Computed values

We ran DFT-LDA on ordered TiTa0.5Nb0.5Ru2 [P4/mmm] (superlattice with a 1 + 1 repeat) (remark: doubtful: it includes the strain energy of another functional's geometry) and found that its formation energy is -0.5 eV per atom.
We ran vdW-DF-cx on a sheet of MoTe2 (remark: doubtful: it includes the strain energy of another functional's geometry) and found that its formation energy is -0.1 eV per atom.
We ran rSCAN on Ag5CuSn2 [Pmm2] (remark: doubtful: it includes the strain energy of another functional's geometry) and found that its formation energy is 0.1 eV per atom.
When CsRbSe [P4/nmm] (superlattice with a 1 + 1 repeat) is calculated with r2SCAN meta-GGA, the formation energy is -1.3 eV per atom.